DFT results

## In2AlAs3 in No. 186, (10-10) facet, 3.6-Å-thick slab
r²SCAN results
electron affinity: 3.4 eV

## BiSeBr, S substituting for Se in a sheet, 1 in 12
PBEsol results
remark: doubtful
electron affinity: 4.6 eV

## CdGaNO in Pca21, (110) surface, 8.9 Å film
LAK results
electron affinity: 4.4 eV

## SrSnS2 in Pmn21, (100) surface, 4.1 Å film
WC results
electron affinity: 2.5 eV

## Li5CuO4 in No. 12, (100) facet, 8.9-Å-thick slab
HSEsol results
electron affinity: 4.2 eV

## CdAlCl4 in P-1, sheet, 2 layers
HSE06+D3 results
electron affinity: 3.1 eV

## BaMgF4 in Cmcm, (010) surface, 14.4 Å film
r2SCAN-L results
electron affinity: 1.1 eV

## SrZrO3 in C2/c, (001) surface, 5.5 Å film
HLE16 results
electron affinity: 2.7 eV

## SiS2, sheet
HSE06 results
electron affinity: 4.7 eV

## Fr2HgF2Cl2 in I4/mmm, (100) surface, 7.4 Å film
HSE06 results
electron affinity: 2.7 eV

## WSTe, Bi substituting for Te in a sheet, 1 in 12
TM results
remark: doubtful
electron affinity: 4.7 eV

## InGaTe3 in P21/c, (001) surface, 11.0 Å film
HSE06 results
electron affinity: 4.1 eV